Computed values

Formula	Case	Functional	Remark	Log10 of the rate constant of crossing the barrier in s⁻¹ (from the adsorbed state, 100 °C)	Log10 of the rate constant of crossing the barrier in s⁻¹ (from the adsorbed state, 200 °C)	Log10 of the rate constant of crossing the barrier in s⁻¹ (from the adsorbed state, 300 °C)	Log10 of the rate constant of crossing the barrier in s⁻¹ (from the adsorbed state, 400 °C)
α-cristobalite SiO2(101) with 4.9 single silanols per nm²	reaction La-O-H* + TiCl4 → La-O-TiCl3* + HCl (next cycle's ligand exchange; following O-H* + LaCp3 → O-La(C5H5)2* + CpH and then O-La(C5H5)2* + H2O → O-La(C5H5)(OH)* + CpH and then O-La(C5H5)(OH)* + H2O → O-La(OH)2* + CpH; the grafted La is bonded to two O and two OH of the surface), 1.63 nm² cell	transition-state theory on rev-vdW-DF2//r2SCAN+rVV10	r2SCAN+rVV10 missed its lab check on barriers; a lower path may exist; the products lie above the transition state; the starting surface has a lower form	5.7	7.3	8.3	9.0